Calculated properties

C_i in the amorphous HfO$_2$ plus amorphous SiO$_2$ stack between TiN(001) electrodes, with an excess O areal density of 1.7 nm⁻², in the electrode's outer plane at interface 1 (with the amorphous HfO2), 8.6×10¹³ per cm² | r²SCAN (remark: one site in one model; includes a wider rearrangement of the stack; only its sign was checked against measurements) | electron Schottky barrier shift (positive if the effective work function rises): -0.01 eV
Hf-site Sr in O-enriched Mo(110)/m-HfO$_2$(010)/Mo(110) (+5.6 O/nm²), 2.9 Å from the outer electrode plane, interface 1, nearest neighbours 7 O, 9.4×10¹³ per cm² | GGA-PBEsol (remark: one site in one model; only its sign was checked against measurements) | electron Schottky barrier shift (positive if the effective work function rises): 0.24 eV
La on Zr's site in a stack of amorphous ZrO2 between TiN(001) electrodes with 5.2 more O per nm², 2.7 Å from the electrode's outer plane at interface 1, at a site bonded to 1 N + 6 O, 8.6×10¹³ per cm² | LAK (remark: one site in one model; only its sign was checked against measurements) | electron Schottky barrier shift (positive if the effective work function rises): 0.08 eV